DFT results

LAK with a full core hole on r2SCAN geometries predicts that an O atom (neighbours Zn at 1.98 Å (which has 4 O), In at 2.09 Å (5 O), In at 2.16 Å (5 O), In at 2.16 Å (5 O)) in InGaZnO4 in the amorphous state (defect-free, quenched sample 1, 1 eV broadening, energy scale calibrated to ZnO's measured peak) (remark: such values missed their lab check; a learned potential made the glass) has an onset of the O K-edge absorption (where the cross-section reaches 0.25 Mb) of 531.88 eV, a centroid of the O K-edge absorption (over 528 to 548 eV) of 538.61 eV, a peak energy of the O K-edge absorption (1st of 5 peaks) of 533.2 eV, a peak energy of the O K-edge absorption (2nd of 5 peaks) of 536.1 eV, a peak energy of the O K-edge absorption (3rd of 5 peaks) of 539.4 eV and a peak energy of the O K-edge absorption (4th of 5 peaks) of 542.0 eV.